| Compound | Space group | Method | Result |
|---|---|---|---|
| IrFeNa2O6 | P21/c, no. 14 | r2SCAN+U | ρ_calc 5.92 g/cm³; ΔE vs. competing phases 38 meV/atom; electronic density of states at the Fermi level N(EF) 0.21 per eV per atom |
| Sn4MnTi | P6222, no. 180 | r2SCAN meta-GGA | ρ_calc 7.33 g/cm³; ΔE vs. competing phases 36 meV/atom; cohesive energy of the solid 3.60 eV/atom; electronic density of states at the Fermi level N(EF) 0.43 per eV per atom |